## Ta substituting for Ti at the 180° domain wall on (100) in tetragonal BaTiO₃, with a and b clamped to SrTiO3, charge +1, defect at (0.5, 0.5, 0.5) of the non-polar parent's cell, one defect per 65 Å² of wall, wall moving held flat
PBEsol on r²SCAN+rVV10 geometries results
remark: not checked against measurements; uncorrected for its images' field, which can attract the wall
energy barrier for the domain wall to step through the defect in the easier direction: 0.235 eV
E_a for the wall step through the defect, harder direction: 0.236 eV

## proton sitting on O at a 180° domain wall on (110) of tetragonal PbTiO₃, with a and b clamped to SrTiO3, charge +1, defect at (0.5, 0.5, 0) of the non-polar parent's cell, one defect per 91 Å² of wall
r²SCAN on r²SCAN+rVV10 geometries results
remark: not checked against measurements; uncorrected for its images' field, which can attract the wall
energy barrier for the domain wall to step through the defect in the easier direction: 0.050 eV
E_a for the wall step through the defect, harder direction: 0.052 eV
overall migration barrier of the domain wall past the defect in the easier direction: 0.531 eV
largest overall uphill energy for the domain wall to get past the defect, harder of the two directions: 0.532 eV

## Ta in place of Hf at the 180° domain wall on (100) in polar orthorhombic (Pca21) HfO2, with the tetragonal pattern reversed and the polar layers in register, charge +1, defect at (0, 0, 0) of the non-polar parent's cell, one defect per 51 Å² of wall, wall moving with oxygen crossing the cation plane
r²SCAN+rVV10 results
remark: not checked against measurements; a well on the path isn't counted; uncorrected for its images' field, which can attract the wall
energy barrier for the domain wall to step through the defect in the easier direction: 0.156 eV
E_a for the wall step through the defect, harder direction: 0.229 eV
overall migration barrier of the domain wall past the defect in the easier direction: 0.170 eV
largest overall uphill energy for the domain wall to get past the defect, harder of the two directions: 0.229 eV

## N-doped 180° (010) domain wall (N on the O site) in the polar orthorhombic Pca2_1 phase of ZrO₂, with the tetragonal pattern kept and the polar layers in register, charge -1, defect at (0.25, 0.25, 0.25) of the non-polar parent's cell, 4-fold O site, one defect per 54 Å² of wall, wall moving with oxygen staying in its cation tetrahedron
r²SCAN on r²SCAN+rVV10 geometries results
remark: not checked against measurements; uncorrected for its images' field, which can attract the wall
energy barrier for the domain wall to step through the defect in the easier direction: 0.246 eV
E_a for the wall step through the defect, harder direction: 0.247 eV
overall migration barrier of the domain wall past the defect in the easier direction: 0.279 eV
largest overall uphill energy for the domain wall to get past the defect, harder of the two directions: 0.280 eV

## Sc substituting for Ti at the 180° domain wall on (100) in tetragonal BaTiO₃, with a and b clamped to SrTiO3, charge -1, defect at (0.5, 0.5, 0.5) of the non-polar parent's cell, one defect per 65 Å² of wall, wall moving held flat
LDA on r²SCAN+rVV10 geometries results
remark: not checked against measurements; uncorrected for its images' field, which can attract the wall; may not be converged with the cell's length
energy barrier for the domain wall to step through the defect in the easier direction: 0.186 eV
E_a for the wall step through the defect, harder direction: 0.186 eV
overall migration barrier of the domain wall past the defect in the easier direction: 0.409 eV
largest overall uphill energy for the domain wall to get past the defect, harder of the two directions: 0.410 eV

## Zr-doped 180° (010) domain wall (Zr on the Hf site) in the polar orthorhombic Pca2_1 phase of Hf₀.₅Zr₀.₅O₂, with the tetragonal pattern kept and the polar layers in register, cations ordered in planes that alternate along c, at -1% biaxial strain across the polar axis, charge 0, defect at (0, 0, 0) of the non-polar parent's cell, one defect per 53 Å² of wall, wall moving with oxygen staying in its cation tetrahedron
LDA on r²SCAN+rVV10 geometries results
remark: not checked against measurements; may be far too low, as this method favours a form midway through the step
energy barrier for the domain wall to step through the defect in the easier direction: 0.008 eV
E_a for the wall step through the defect, harder direction: 0.048 eV
energy barrier for moving the defect-free domain wall over the same wall area: 0.025 eV